DFT results

1. trigonal hafnium(IV) telluride (HfTe2) (space group P-3m1), -4.5% uniaxial strain along [1-100]: LDA volume per atom 26.6 Å3/atom
2. W3MoO12 (space group Pmm2), -4.5% biaxial strain in the (001) plane: PET-OMat-S (machine-learned potential) volume per atom 13.9 Å3/atom
3. trigonal Co3Pd5Ni2 intermetallic (space group P3m1): PBE volume per atom 13.4 Å3/atom
4. monoclinic ordered In0.5Ga0.5Sb (space group Cm), Cm order with 56% unlike pairs: LDA volume per atom 30.7 Å3/atom
5. orthorhombic Ni3Cu3Sn2 intermetallic (space group Pmm2): PBEsol volume per atom 13.0 Å3/atom
6. rhombohedral Ba2LaTaO6 (barium lanthanum tantalum oxide) (space group R-3): PET-OMat-S (machine-learned potential) volume per atom 16.6 Å3/atom
7. orthorhombic aluminum orthoniobate (AlNbO4) (space group Imm2): PBE volume per atom 17.0 Å3/atom
8. hexagonal YNi4Al intermetallic (space group P-6m2), +2% biaxial strain in the (10-10) plane: PBE volume per atom 14.6 Å3/atom